Simulation summary

## a-AlN, reaction Al-N + H2S → Al-SH + H-N of one molecule with one Al-N bond, at one 1.81 Å bond picked for a low transition state and for a low product, with the attacked Al bonded to 4 N, and the leaving N to 4 Al at angles of 86°, 109° and 126° to the bond
r2SCAN+rVV10 results
remark: this method missed its lab check on reaction energies; a learned potential made the glass; other bonds change too; the search is unsure in glasses with a metal; the attacked bond doesn't fully break
free energy of reaction (each gas at 1 bar, 25 °C): 0.98 eV
free energy of reaction (each gas at 1 bar, 400 °C): 1.67 eV
free energy of reaction (each gas at 1 bar, 900 °C): 2.57 eV

## indium gallium oxide (amorphous, 1 In per 5 Ga), H atom (neighbours Ga at 1.62 Å (which has 3 O), In at 2.02 Å (4 O); nearest O at 2.61 and 2.65 Å) at interstitial H (charge -1; as H on metal; nearest metals Ga at 1.6 Å, In at 2.0 Å, In at 3.3 Å, Ga at 3.4 Å and Ga at 3.5 Å)
HSE06 on r2SCAN geometries results
remark: such values missed their lab check, which had only other elements; a learned potential made the glass; usually not the lowest form at this charge
quadrupole coupling C_Q of ²H: 0.073 MHz
field-gradient asymmetry η: 0.30

## gas-phase ligand exchange between SiHCl3 and BBr3 to form SiHBrCl2 and BBr2Cl
ωB97X-D3(BJ) results
activation entropy at 298 K and 1 bar (from separated reactants, singlet path): -173.5 J/(mol K)
zero-point contribution to the activation enthalpy (from separated reactants, singlet path): 1.6 kJ/mol

## Ir(hfac)* + H* to Ir* + Hhfac* on iridium(111), Hhfac: hexafluoroacetylacetone (enol), hfac: hexafluoroacetylacetonate
harmonic transition-state theory on RPBE//rev-vdW-DF2 results
remark: only an estimate, as no saddle converged
log10 of the forward rate constant in s⁻¹ (200 °C, per site at unit coverages): -20.3
log10 of the forward rate constant in s⁻¹ (300 °C, per site at unit coverages): -14.9
log10 of the forward rate constant in s⁻¹ (400 °C, per site at unit coverages): -11.2
log10 of the backward rate constant in s⁻¹ (300 °C, per site at unit coverages): 3.5

## beta-gallium(III) oxide in C2/m, monoclinic, Rh-for-Ga substitution, octahedral Ga site, neutral, 1e20 defects/cm³
r2SCAN + T-matrix and Boltzmann transport results
remark: this method missed its lab check; the longest shear waves are probably too slow
mean phonon-defect scattering rate from the force-constant change alone (1 THz): 0.083 ns⁻¹

## amorphous HfO2 with 6.7 OH per nm², reaction O-H* + Si2Cl6 → O-Si(SiCl3)Cl2* + HCl (first ligand exchange; SiCl3 = trichlorosilyl), 1.19 nm² cell
RPBE//r2SCAN+rVV10 results
remark: not checked against measurements; one patch of a glass that a learned potential made
adsorption energy before reaction (negative if bound): 0.25 eV
reaction energy (from the separated reactants to the separated products, at the best site found): 0.08 eV

## one S_Ti substitutional defect at 2.2 Å depth under the TiN(100) surface, S relaxes off the site
BEEF-vdW on rescaled rev-vdW-DF2 geometries results
remark: the same calculation in rev-vdW-DF2 missed its lab check on pure metals; run without spin, though it may be magnetic; metastable, as the impurity lies over 1 eV lower away from the site
substitution energy (S taken from gaseous H2S minus H2, Ti returned to solid Ti): 7.52 eV
segregation energy (from the like site 4.2 Å deep, negative if this site is favored): 0.11 eV

## a-In-Ga-O (In:Ga = 1:1) containing an O_i defect, charge -1, with O bonded to Ga at 2.00 Å, In at 2.19 Å, In at 2.19 Å
r2SCAN results
remark: a learned potential made the glass
Bader charge of that O: -0.95 e

## Si-on-Ga substitution near the SiO2/polar GaN interfaces, 3.3 Å into the GaN from interface 1, the Ga face, (0001), of GaN against SiO2, at a site bonded to 4 N
HISS results
remark: one site in one model; the same calculation in HSE06 missed its lab check
transition level above valence band of GaN (+1/0): 3.42 eV

## AlCl3* → AlCl2* + Cl* on Al-terminated Al3Ta(110) with 17.2 Al/nm² preadsorbed, 1.4 nm² cell
rev-vdW-DF2 results
remark: the saddle has no imaginary mode on a rigid slab
Al-Cl distance in the transition state (breaking bond): 4.30 Å
net Bader charge on the adsorbate in the transition state: -1.35 e
zero-point correction to the forward barrier: -0.01 eV

## surface reaction Ru(CO)4(ads) + O(ads) → Ru(CO)3(ads) + CO2(ads) on Ru(0001) bearing 5.0 preadsorbed O per nm², 1.59 nm² cell
harmonic transition-state theory on optB88-vdW//rev-vdW-DF2 results
remark: the same calculation in rev-vdW-DF2 missed its lab check on clean surfaces' barriers; a ligand is bound by another atom than usual; the barrier may be too low, as DFT didn't follow the whole path; DFT didn't follow the whole path; may be too fast, as any rise to the separated fragments isn't counted
log10 of the forward rate constant in s⁻¹ (200 °C, per site at unit coverages): -3.7
log10 of the forward rate constant in s⁻¹ (300 °C, per site at unit coverages): -0.6
log10 of the forward rate constant in s⁻¹ (400 °C, per site at unit coverages): 1.6

## transition state of the gas-phase reaction Ru(dmbd)(CO)2 + Si(CH3)(OSiH3)3 → Ru(Si(OSiH3)3)(dmbd)(CH3)(CO)2, singlet path; second reactant: a molecular model of a methyl; surface modeled: a low-k organosilicate; dmbd: 2,3-dimethylbutadiene
ωB97X-D3(BJ) results
magnitude of the imaginary frequency: 164 cm-1
total Hirshfeld charge on the first reactant's atoms: 0.18 e